Compound	Space group	System	Functional	Incompressibility [GPa]	measured
BaCuSbSe3	P2_1/m	-	PET-MAD-S 1.6 (machine-learned potential)	38	-
YSbO4	P2_1/c	-	DFT-PBEsol	160	-
RbO3Cl	P2_1/m	-	DFT-PBEsol	14	-
Ca3Ga3Ge2SbO14	P321	-	MACE-MPA-0 (machine-learned potential)	94	-
SrCa4CdSe6	C2/m	-	DFT-PBEsol	53	-
HfWGa4	F-43m	-	DFT-PBEsol	141	-
Ti2Ru3Sb2	R3m	-	DFT-PBEsol	196	-
TiAlN2	P4/mmm	-	DFT (r2SCAN)	279	-
YScSe2	R-3m	-	PET-MAD-S 1.6 (machine-learned potential)	79	-
L21 TiPd2In	-	-	PET-OMat-S (machine-learned potential)	138	-
Hf2TlN	P6_3/mmc	-	DFT-PBEsol	154	-
Li3NbSe2Te2	Cmm2	-	SevenNet-0 (machine-learned potential)	10	-
Na2LiRhH6	P-3m1	-	PET-MAD-S 1.6 (machine-learned potential)	22	-
FrAsN2	Fd-3m	-	LDA+SOC	122	-
CaIrRuGe2	I-4m2	-	hybrid DFT (HSE06)	125	-
BaSr2Ga	P4/mmm	-	DFT-PBEsol	17	-
MgHg4SSeTe3	Cm	-	PET-MAD-S 1.6+D3(BJ) (machine-learned potential)	44	-
Y2ScGaN4	Pmmm	-	DFT-PBEsol	178	-
Cd3Mg3S2Se4	P-3m1	-	PET-OMat-S (machine-learned potential)	65	-
ScGa3Al2N6	P-4m2	-	DFT-PBEsol	183	-
cubic BaF2	Fm-3m	started as C2/m	AFQMC	61	bulk modulus 57.6 GPa
YLa2Ga3	P4/mmm	-	MACE-MPA-0 (machine-learned potential)	58	-
SnHf2SiO8	Immm	-	PET-OMAD-S (machine-learned potential)	218	-
Mg2CdC3N6	C2/m	-	DFT-PBEsol	101	-
Ti4CdAg	P4/mmm	-	DFT-PBEsol	111	-
Sc2Si4O11	P-1	-	HSE06+D3(BJ)	69	-
SnPtGe	F-43m	-	AM05	117	-
Ba2PdSe	R-3m	-	DFT-PBEsol	36	-
ordered Si1.5Ge0.5C	Imm2	-	DFT-PBEsol	157	-
Sr2PtO4	Cmmm	-	MACE-MPA-0 (machine-learned potential)	83	-
Cs4ZnSb2	R-3m	-	PET-MAD-S 1.6 (machine-learned potential)	10	-
In3PSb2	P3m1	-	PET-OMat-S+D3(BJ) (machine-learned potential)	44	-